First-principles data

At the r²SCAN level, BiPtScO6 in P42nm shows a mean on-site interatomic force constant (IFC) for Bi of 394 N/m, a mean on-site interatomic force constant (IFC) for Pt of 655 N/m, a mean on-site interatomic force constant (IFC) for Sc of 227 N/m and a mean on-site interatomic force constant (IFC) for O of 216 N/m.